Computed values

Task: estimate the DFT-r2SCAN result for the (100) facet of tetragonal CuNaSe in P4/nmm (film 10.1 angstroms in thickness).
Answer: surface formation energy 0.47 J/m²